DFT results

ZrTi3C2S2 in P3m1 by DFT (r2SCAN) → energy of formation -1.5 eV/atom